Simulation summary

ordered Ba0.5Sr0.5MgSe0.5S1.5 (Pmm2, No. 25) was studied in PBEsol, where its static εr equals 18.7. ordered RbLiTe0.5Se0.5 (Imma, No. 74) (+2% [001] uniaxial strain, lateral dimensions fixed) was studied in r²SCAN, where its static εr equals 8.7. Within r²SCAN, Rb2PdH6 (Fm-3m, No. 225) (uniaxially strained by -0.8% along [110]) is found to have a static εr of 5.3. Be2CuInS4 (I-42m) was studied in r2SCAN+D4, where its static εr equals 8.9.